Simulation summary

With GGA-PBEsol, we obtain for cubic BaAg [Pm3̄m] an ω_log of 6.5 meV, an intrinsic London penetration depth of 49 nm, a clean-limit coherence length of 547 nm and a λ⟨ω²⟩ of 31 meV².
With GGA-PBEsol, we obtain for hexagonal Ca₃Au₅ [P6̄2m] an ω_log of 7.9 meV and a λ⟨ω²⟩ of 30 meV².
With GGA-PBEsol, we obtain for orthorhombic BaSrBiSb₂ [Imm2] an ω_log of 6.1 meV, an intrinsic London penetration depth of 75 nm, a clean-limit coherence length of 78 nm, a superconducting gap variation over the Fermi surface of 68 % and a λ⟨ω²⟩ of 66 meV².
With GGA-PBEsol, we obtain for hexagonal TlPbBi [P6̄m2] an ω_log of 4.3 meV, an intrinsic London penetration depth of 41 nm, a clean-limit coherence length of 164 nm, a superconducting gap variation over the Fermi surface of 40 % and a λ⟨ω²⟩ of 36 meV².
Calculations on ThCr2Si2-type YIr₂Si₂ with r²SCAN yield an ω_log of 21.1 meV and a λ_ep⟨(ħω)²⟩ with the r²SCAN functional of 302 meV².
With GGA-PBEsol, we obtain for orthorhombic Ac₂NiPd [Amm2] an ω_log of 7.7 meV, an intrinsic London penetration depth of 49 nm, a clean-limit coherence length of 3371 nm and a λ⟨ω²⟩ of 33 meV².
Calculations on Sc2MgTl [Fm-3m] with GGA-PBEsol yield an ω_log of 11.6 meV and a λ⟨ω²⟩ of 66 meV².
With r²SCAN, we obtain for cubic Sc₂BeZn [Fm3̄m] an ω_log of 21.2 meV, a clean-limit London penetration depth (r2SCAN) of 50 nm, an intrinsic coherence length ξ_0 from r²SCAN of 2101 nm and a λ_ep⟨(ħω)²⟩ with the r²SCAN functional of 312 meV².
With GGA-PBEsol, we obtain for rhombohedral Ba₂Rh₃Cd [R3̄m] an ω_log of 8.5 meV, an intrinsic London penetration depth of 88 nm, a clean-limit coherence length of 485 nm, a superconducting gap variation over the Fermi surface of 154 % and a λ⟨ω²⟩ of 45 meV².
With GGA-PBEsol, we obtain for LiScZrRu [F-43m] an ω_log of 16.0 meV, an intrinsic London penetration depth of 51 nm, a clean-limit coherence length of 1071 nm and a λ⟨ω²⟩ of 193 meV².
With GGA-PBEsol, we obtain for hexagonal CaRh₆Si₄ [P6̄m2] an ω_log of 21.8 meV and a λ⟨ω²⟩ of 137 meV².
Calculations on hexagonal Nb₃GaB₄ [P6̄m2] with GGA-PBEsol yield an ω_log of 32.5 meV, an intrinsic London penetration depth of 42 nm, a clean-limit coherence length of 2268 nm and a λ⟨ω²⟩ of 819 meV².